First-principles data

crystal & method & result \\
\hline
NV⁻ center in diamond under (−1, −1, 0)% strain & our DFT code (PBE) & E_ZPL 1.999 eV; total Huang–Rhys factor S 2.21; z component of the Stark dipole 3.06 D \\
neutral VV center in 3C-SiC & VASP (PBE, k-mesh) & E_ZPL 1.008 eV; total Huang–Rhys factor S 1.17; z component of the Stark dipole -1.33 D \\
NV defect (q = −1) in 3C-SiC with one C atom in a back position and strain components of −1%, −0.8% and +0.5% & ΔSCF r2SCAN & E_ZPL 1.014 eV \\